## zinc manganese oxide in I4_1/amd
r²SCANh results
spin moment of Mn: 3.29 μB

## CdBiO2Cl in P2_1/m
SCAN results
formation energy: -1.29 eV/atom

## NaB15 in Imma, single point on the HSE06 geometry
QSGW results
calculated least direct gap: 1.00 eV

## common salt
revPBE results
formation energy: -1.79 eV/atom
measured: formation enthalpy = -411 kJ/mol (298 K, bomb calorimetry)